Simulation summary

At the B2GP-PLYP-D3(BJ)//ωB97X-D3(BJ) level, ion-pair production in the gas phase (e + NiF(OH) → NiF⁺ + OH⁻ + e) (remark: not checked against measurements) shows a thermochemical threshold energy at 0 K of 11.55 eV. At the B2GP-PLYP-D3(BJ)//ωB97X-D3(BJ) level, the gas-phase ion-pair formation e⁻ + MgH(tBu) → Mg(tBu)⁺ + H⁻ + e⁻ (remark: not checked against measurements) shows a thermochemical threshold energy at 0 K of 8.39 eV. According to CCSD(T)//ωB97X-D3(BJ), dissociative ionization of gaseous CH2F into CH2 + F⁺ + 2 e⁻ by electron impact (remark: not checked against measurements) has a thermochemical threshold energy at 0 K of 22.41 eV. According to PBE0-D3(BJ)//ωB97X-D3(BJ), the gas-phase dissociative electron attachment e⁻ + Pt(cod) → Pt⁻ + cod (cod: 1,5-cyclooctadiene) (remark: not checked against measurements) has a thermochemical threshold energy at 0 K of 0.62 eV. At the ωB97M-V//ωB97X-D3(BJ) level, the gas-phase dissociative electron attachment e⁻ + Ru(EtCp)Et(CO)2 → Ru(EtCp)(CO)2 + C2H5⁻ (remark: not checked against measurements) shows a thermochemical threshold energy at 0 K of 2.44 eV. According to PBE0-D3(BJ)//ωB97X-D3(BJ), the gas-phase EI fragmentation SnHBr3 + e⁻ → [SnBr3]⁺ + H + 2e⁻ (remark: not checked against measurements) has a thermochemical threshold energy at 0 K of 10.93 eV. At the CCSD(T)//ωB97X-D3(BJ) level, the electron-induced ion-pair dissociation of gaseous Co(CO)2 into CO⁺ and Co(CO)⁻ (remark: not checked against measurements) shows a thermochemical threshold energy at 0 K of 14.97 eV. According to r²SCAN-D4//ωB97X-D3(BJ), the gas-phase dissociative electron attachment e⁻ + MoCp2Br → MoCpBr + Cp⁻ (remark: not checked against measurements) has a thermochemical threshold energy at 0 K of 1.80 eV.